DFT results

Li3TaS4 (space group I-42m) was studied in DFT-r2SCAN, where its atomic volume equals 21.7 Å³ per atom.
Ca2BCF3 (space group P4/mbm, No. 127) was studied in r²SCAN+rVV10, where its atomic volume equals 12.2 Å³ per atom.